Calculated properties

| Compound | Symmetry | System | Theory | Remark | Cell length a [Å] | Length of lattice vector c [Å] | Average nearest-neighbor distance at the doped site [Å] | Relative variation of the volume per atom [%] |
|---|---|---|---|---|---|---|---|---|
| La3NiInS7 | P63 | Cl substituting for S (site 1 of 3), 1 in 14 | r2SCAN | not the ground state | 10.18 | 6.294 | 2.505 | -0.153 |